Calculated properties

polar orthorhombic hafnium(IV) oxide (Pca21, no. 29), V_O defect, charge state -1, total spin 1/2, O site with CN = 4 (avg. O–Hf 2.18 Å), point group ≈ C1
functional: HSE06
remark: the electron may be partly the host's own
summed spin population Σρ(Hf): 0.70 electrons
summed spin population Σρ(O): 0.30 electrons